Simulation summary

With DFT-HSE06, we obtain for an O vacancy with added NH near the interface of SiO2 on Si(001) (model 2) (1.4 Å into the amorphous SiO2 from interface 1) (remark: one site in one model; shallow levels aren't counted) a most stable charge state over the full Si bandgap of 0.00 e.